Simulation summary

compound, symmetry, system, functional, remark, isotropic component of the aluminum-27 hyperfine interaction [MHz], axial part b of the aluminum-27 hyperfine interaction (A∥ = A_iso + 2b) [MHz]
α-aluminum oxide, -, "Fe interstitial, charge +1, spin 3/2, about Ci symmetry, nucleus: Al with 6 O at 1.84 to 1.97 Å, 3.68 Å from the atom with the most spin, mean of 2 alike", PBEsol on HSE06 geometries, the isotropic part lacks core polarization, 2.45, 0.49
wurtzite aluminum nitride, P6_3mc, "N-site Si, charge +1, spin 1, about Cs symmetry, nucleus: Al with 3 N at 1.84 to 1.87 Å and 1 Si at 2.31 Å, 2.31 Å from the atom with the most spin, mean of 2 alike", DD-PBE0 on HSE06 geometries, the isotropic part lacks core polarization, 33.9, 8.70